First-principles data

| Compound | Space group | Case | Method | Remark | Isotropic ¹³C hyperfine coupling a [MHz] | Axial ¹³C hyperfine coupling b (A∥ = a + 2b) [MHz] | Net spin on the atom (in its Voronoi cell) [electrons] |
|---|---|---|---|---|---|---|---|
| C | Fd-3m | Pd on C's site, charge -2, spin 1, about C3v symmetry, nucleus: C with 4 C at 1.54 to 1.56 Å, 2.97 Å from the atom with the most spin, mean of 3 alike | DD-PBE0 on HSE06 geometries | - | 5.25 | -0.48 | 0.015 |
| 4H-silicon carbide | - | B_Si-S_C complex, 4H polytype, charge 0, spin 1/2, on the hexagonal site of C and the hexagonal site of Si, about Cs symmetry, nucleus: C with 4 Si at 1.89 Å, 3.57 Å from the atom with the most spin, mean of 2 alike | DD-PBE0 on HSE06 geometries | the cell is far too small for this state; sensitive to the k-mesh | 32.0 | -0.19 | 0.006 |